{"formula": "Ti2RuNi2Al5(101) surface", "sg": "P4/mmm, tetragonal", "case": "film thickness 5.7 Å", "xc": "r²SCAN+rVV10", "remark": "doubtful: it includes the strain energy of another functional's geometry", "surface formation energy [J/m²]": 2.6}
{"formula": "BaCdOSe", "sg": "P63mc, hexagonal", "case": "Cu substituting for Cd (Cu_{Cd}), 1/8 substitution", "xc": "r²SCAN", "total spin moment per cell [μ_B]": 1, "largest local magnetic moment (spin contribution) [μ_B]": 0.439}
{"formula": "VMo2TaS8", "sg": "Pmm2", "xc": "HSE06+D3(BJ)", "electronic DOS in a window of about ±0.4 eV centered on the Fermi energy [states/eV per atom]": 0.304}
{"formula": "La6SiP2S3", "sg": "C2/m, monoclinic", "case": "neutral missing P atom (v_{P}), 36-atom host supercell, chemical potentials taken from the elemental phases", "xc": "HSE06", "remark": "doubtful: it includes the strain energy of another functional's geometry", "defect formation enthalpy ΔH_f [eV]": 4.2}
{"formula": "CuPdBiSe3(001) surface", "sg": "P212121, orthorhombic", "case": "film thickness 13.3 Å", "xc": "rMS-RPBEl", "calculated smallest valence-to-conduction band gap at the same k-point [eV]": 0.722}
{"formula": "MgSc2B6", "sg": "P6/mmm", "xc": "PET-MAD-S 1.6 (machine-learned potential)", "E_f [eV atom⁻¹]": -0.7}
{"formula": "Fr4TeO5", "sg": "I4, tetragonal", "case": "Nb substituting for Te (Nb_{Te}), 1/4 substitution", "xc": "PBEsol", "total spin moment per cell [μ_B]": 1}
{"formula": "NbVRu2", "sg": "P4/mmm, tetragonal", "case": "neutral missing Nb atom (Va_{Nb}), 32-atom host supercell, chemical potentials taken from the elemental phases", "xc": "TM", "remark": "doubtful: it includes the strain energy of another functional's geometry", "defect formation enthalpy ΔH_f [eV]": 3.1}